Computed values

At the r2SCAN+U+rVV10 level, WF3 (Fd-3m, #227) shows an atomic volume of 21 Å3/atom. At the r2SCAN+rVV10 level, NaZr2S4 (R-3m, #166) shows an atomic volume of 21 Å3/atom. At the r2SCAN+U level, LaCrMoO6 (C2/m, #12) shows an atomic volume of 13 Å3/atom. According to DFT-r2SCAN, Rb2SiF6 (Fm-3m, #225) has an atomic volume of 17 Å3/atom. According to DFT-r2SCAN, PbHg2CdF6 (P4/nmm) has an atomic volume of 16 Å3/atom. At the r2SCAN+U level, KLiNi2O4 (C2/m, #12) shows an atomic volume of 10 Å3/atom. At the rev-vdW-DF2 level, LiSn2P2 (R-3m) shows an atomic volume of 22 Å3/atom. According to r2SCAN+rVV10, PrRh2B2C (I4/mmm) has an atomic volume of 13 Å3/atom.